Formula  Space group  Functional  Result
Cs3As2Br9  P-3m1  r²SCAN+rVV10  CBM effective mass 0.38 m_0
Ba2PtGaO6  R-3m  r²SCAN  plasma energy 0.85 eV; Fermi-surface rms average of vF 1.01 ×10⁵ m/s; bulk resistivity × electron mean free path 74.8 ×10⁻¹⁶ Ω m²; lowest free-carrier plasma energy 0.84 eV; max. plasma freq. 0.87 eV; ρλ product along the best axis 71.4 ×10⁻¹⁶ Ω m²
CaPt2In5  Immm  r²SCAN  interband imaginary permittivity ε″ at 0.5 eV 35; interband imaginary permittivity ε″ at 0.75 eV 37; interband imaginary permittivity ε″ at 1 eV 40; interband imaginary permittivity ε″ at 1.25 eV 35; interband imaginary permittivity ε″ at 1.5 eV 30; interband imaginary permittivity ε″ at 2 eV 22
Cr2NpSe6Tl3  C2/m  r²SCAN+rVV10  Cr–Se nearest-neighbor distance 2.58 Å; Np–Se nearest-neighbor distance 2.84 Å; Tl–Se nearest-neighbor distance 3.17 Å